transition-state theory on rev-vdW-DF2//r2SCAN+rVV10 gives MoOCl4 adsorbed on a full inhibitor layer of acetylacetone (enol) (bound by Hacac → C5H7O2* + ½ H2; 2.7 per nm²), less one molecule per cell, on clean (110) facet of W (1.48 nm² supercell) (remark: not checked against measurements; with estimated vibrations) an Arrhenius desorption activation energy of the intact molecule at 400 °C of 5.29 eV, a common logarithm of k_des in s⁻¹ for the molecularly adsorbed species leaving intact at 250 °C of -33.0, a common logarithm of k_des in s⁻¹ for the molecularly adsorbed species leaving intact at 400 °C of -21.6 and a common logarithm of k_des in s⁻¹ for the molecularly adsorbed species leaving intact at 550 °C of -14.4.

transition-state theory on HSE06-D3(BJ)//r2SCAN+rVV10 gives bis(ethylcyclopentadienyl)ruthenium adsorbed on a full inhibitor layer of 1,2,4-triazole (bound by triazole + OH* → C2H2N3* + H2O; 3.4 per nm²) on a-SiO2 with an OH site density of 4.1 sites/nm² (1.45 nm² supercell) (remark: not checked against measurements; one patch of a glass that a learned potential made; the slab has a lower form; with estimated vibrations) an Arrhenius desorption activation energy of the intact molecule at 250 °C of 0.71 eV, a common logarithm of k_des in s⁻¹ for the molecularly adsorbed species leaving intact at 150 °C of 9.7, a common logarithm of k_des in s⁻¹ for the molecularly adsorbed species leaving intact at 250 °C of 11.4 and a common logarithm of k_des in s⁻¹ for the molecularly adsorbed species leaving intact at 350 °C of 12.5.

transition-state theory on rev-vdW-DF2//r2SCAN+rVV10 gives tetrakis(dimethylamido)hafnium adsorbed on a full inhibitor layer of ethanol (bound by EtOH + OH* → C2H5O* + H2O; 5.4 per nm²), less one molecule per cell, on a-Al2O3 with an OH site density of 7.2 sites/nm² (1.11 nm² supercell) (remark: not checked against measurements; one patch of a glass that a learned potential made; the slab has a lower form; with estimated vibrations) an Arrhenius desorption activation energy of the intact molecule at 250 °C of 0.66 eV, a common logarithm of k_des in s⁻¹ for the molecularly adsorbed species leaving intact at 150 °C of 11.3 and a common logarithm of k_des in s⁻¹ for the molecularly adsorbed species leaving intact at 250 °C of 12.8.

transition-state theory on r2SCAN+rVV10 predicts that (benzene)(1,3-cyclohexadiene)ruthenium adsorbed on a full inhibitor layer of (dimethylamino)trimethylsilane (bound by SiMe3(NMe2) → SiC5H14N* + ½ H2; 1.9 per nm²), less one molecule per cell, on clean (0001) facet of Ru (1.57 nm² supercell) (remark: not checked against measurements; with estimated vibrations) has an Arrhenius desorption activation energy of the intact molecule at 250 °C of 2.14 eV, a log10 of the attempt frequency for molecular desorption in s⁻¹ at 250 °C of 18.1, a common logarithm of k_des in s⁻¹ for the molecularly adsorbed species leaving intact at 150 °C of -7.4, a common logarithm of k_des in s⁻¹ for the molecularly adsorbed species leaving intact at 250 °C of -2.4 and a common logarithm of k_des in s⁻¹ for the molecularly adsorbed species leaving intact at 350 °C of 0.8.

transition-state theory on HSE06-D3(BJ)//r2SCAN+rVV10 predicts that FC6H4NH2 adsorbed on a-Si3N4 with an areal density of 4.3 per nm² for NH2 and 4.3 per nm² for NH (1.16 nm² supercell) (remark: not checked against measurements; one patch of a glass that a learned potential made; the reference surface relaxed to a lower form; the slab has a lower form) has an Arrhenius desorption activation energy of the intact molecule at 250 °C of 0.88 eV, a common logarithm of k_des in s⁻¹ for the molecularly adsorbed species leaving intact at 150 °C of 7.0, a common logarithm of k_des in s⁻¹ for the molecularly adsorbed species leaving intact at 250 °C of 9.1, a common logarithm of k_des in s⁻¹ for the molecularly adsorbed species leaving intact at 350 °C of 10.4 and a common logarithm of k_des in s⁻¹ for the molecularly adsorbed species leaving intact at 450 °C of 11.4.

transition-state theory on rev-vdW-DF2//r2SCAN+rVV10 predicts that TiCl4 adsorbed on TiN(111), with a full layer of O in the places of the next N, and H on one O in three (0.93 nm² cell) (remark: not checked against measurements) has an Arrhenius desorption activation energy of the intact molecule at 250 °C of 0.69 eV, a common logarithm of k_des in s⁻¹ for the molecularly adsorbed species leaving intact at 150 °C of 9.6, a common logarithm of k_des in s⁻¹ for the molecularly adsorbed species leaving intact at 250 °C of 11.1, a common logarithm of k_des in s⁻¹ for the molecularly adsorbed species leaving intact at 350 °C of 12.2 and a common logarithm of k_des in s⁻¹ for the molecularly adsorbed species leaving intact at 450 °C of 12.9.

transition-state theory on rev-vdW-DF2//r2SCAN+rVV10 gives MoCl5 adsorbed on a full inhibitor layer of acetylacetone (enol) (bound by Hacac + OH* → C5H7O2* + H2O; 3.3 per nm²), less one molecule per cell, on a-HfO2 with an OH site density of 6.7 sites/nm² (1.19 nm² supercell) (remark: not checked against measurements; one patch of a glass that a learned potential made; with estimated vibrations) an Arrhenius desorption activation energy of the intact molecule at 400 °C of 0.57 eV, a common logarithm of k_des in s⁻¹ for the molecularly adsorbed species leaving intact at 250 °C of 11.0, a common logarithm of k_des in s⁻¹ for the molecularly adsorbed species leaving intact at 400 °C of 12.3 and a common logarithm of k_des in s⁻¹ for the molecularly adsorbed species leaving intact at 550 °C of 13.0.

transition-state theory on rev-vdW-DF2//r2SCAN+rVV10 gives MoO2Cl2 adsorbed on a full inhibitor layer of thiophene (bound by thiophene → C4H4S*; 2.6 per nm²) on clean (110) facet of Mo (1.54 nm² supercell) (remark: not checked against measurements; with estimated vibrations) an Arrhenius desorption activation energy of the intact molecule at 400 °C of 1.78 eV, a common logarithm of k_des in s⁻¹ for the molecularly adsorbed species leaving intact at 250 °C of 1.0, a common logarithm of k_des in s⁻¹ for the molecularly adsorbed species leaving intact at 400 °C of 4.9 and a common logarithm of k_des in s⁻¹ for the molecularly adsorbed species leaving intact at 550 °C of 7.3.